Computed values

* AuB (P4/nmm), in the unit cell of IrB: PBEsol N(E) within ~0.2 eV of EF 0.318 states/eV per atom, Drude plasma energy ħω_p averaged over directions 6.188 eV, in-plane Drude plasma frequency 5.285 eV, bare c-axis plasma frequency ωp,c 7.681 eV, orientationally averaged ρλ figure of merit 9.685 10⁻¹⁶ Ω m², in-plane ρλ product 14.63 10⁻¹⁶ Ω m²
* Pt6AuSb (Fm-3m): PBEsol N(E) within ~0.2 eV of EF 0.850 states/eV per atom, G_Hill 44.04 GPa, Young's modulus (Voigt–Reuss–Hill average) 124.5 GPa, C11 276.5 GPa, C12 220.0 GPa, C44 59.30 GPa
* Cr3Al (Pm-3n): AM05 N(E) within ~0.2 eV of EF 0.681 states/eV per atom
* Zr3CoPtNiAl3 (P-6): LDA N(E) within ~0.2 eV of EF 0.477 states/eV per atom
* V2PtGa (P4/mmm): PBEsol+SOC N(E) within ~0.2 eV of EF 1.023 states/eV per atom, average vF 2.991 10⁵ m/s
* TiPtPd (P4/nmm): vdW-DF2 N(E) within ~0.2 eV of EF 0.625 states/eV per atom
* Nb3Cu2 (I4/mmm), pressurized to 4 GPa: PBEsol N(E) within ~0.2 eV of EF 0.608 states/eV per atom
* MgCu3B (Pm-3m): HSE06 N(E) within ~0.2 eV of EF 0.219 states/eV per atom
* BaLa (P-6m2), in the unit cell of BaSr: LDA N(E) within ~0.2 eV of EF 2.116 states/eV per atom, average vF 1.923 10⁵ m/s
* NbAg5 (P4/mmm): WC N(E) within ~0.2 eV of EF 0.535 states/eV per atom
* SrAl2SiSn (P3m1): HSE06 N(E) within ~0.2 eV of EF 0.125 states/eV per atom
* CrGeN2 (P63/mmc): SCAN N(E) within ~0.2 eV of EF 0.341 states/eV per atom